First-principles data

r2SCAN+U+rVV10, without spin-orbit coupling, averaged at 300 K, over all directions run on NiUO4 (Imma) finished: average hole effective mass = 3.25 m_0
r2SCAN+rVV10, averaged at 300 K run on LiAlMo2O8 (P-1, no. 2) finished: average hole effective mass = 7.91 m_0
r2SCAN+rVV10, without spin-orbit coupling, averaged at 300 K, over all directions run on Ga2TeS2 (I41md, no. 109) finished: average hole effective mass = 2.32 m_0
r2SCAN+rVV10, averaged at 300 K run on cubic SrTiO3 finished: average hole effective mass = 1.82 m_0
r2SCAN+rVV10, averaged at 300 K run on RbAlMo2O8 (P-3m1, no. 164) finished: average hole effective mass = 3.03 m_0
r2SCAN+rVV10, averaged at 300 K run on RbHg(NO3)Br2 (P63/mmc, no. 194) finished: average hole effective mass = 38.06 m_0
r2SCAN+rVV10, without spin-orbit coupling, averaged at 300 K, over all directions run on Mg4VO5 (I4/m, no. 87) finished: average hole effective mass = 21.41 m_0
r2SCAN+rVV10, without spin-orbit coupling, averaged at 300 K, over all directions run on CuAlTeS (I212121, no. 24) finished: average hole effective mass = 0.84 m_0
r2SCAN+rVV10, without spin-orbit coupling, averaged at 300 K, over all directions run on Sr2Pr2NiCrO8 (Amm2, no. 38) finished: average hole effective mass = 0.65 m_0
r2SCAN+rVV10, averaged at 300 K run on Bi4Si3O12 (I-43d) finished: average hole effective mass = 1.80 m_0
r2SCAN+rVV10, without spin-orbit coupling, averaged at 300 K, over all directions run on Dy3NSe3 (Pnma) finished: average hole effective mass = 0.92 m_0
r2SCAN+rVV10, averaged at 300 K run on PbBiO2Cl (Cmcm) finished: average hole effective mass = 1.93 m_0
r2SCAN, averaged at 300 K, over all directions run on Ag2MgSiS4 (Pc, no. 7) finished: average hole effective mass = 1.85 m_0
r2SCAN, averaged at 300 K, over all directions run on α-NaFeO2-type SrHfN2 (R-3m, no. 166) finished: average hole effective mass = 0.53 m_0
r2SCAN, averaged at 300 K, over all directions run on stannite Cu2ZnGeS4 (I-42m, no. 121) finished: average hole effective mass = 0.78 m_0
r2SCAN+rVV10, averaged at 300 K run on margarosanite (Ca2PbSi3O9) finished: average hole effective mass = 5.81 m_0